Simulation summary

compound; space group; functional; square root of the per-axis mean-square displacement (MSD) of Ca at 298 K [Å]; square root of the per-axis mean-square displacement (MSD) of Pd at 298 K [Å]; square root of the per-axis mean-square displacement (MSD) of Ag at 298 K [Å]
Ca2Pd2Ag; Immm; DFT (r2SCAN); 0.110; 0.108; 0.123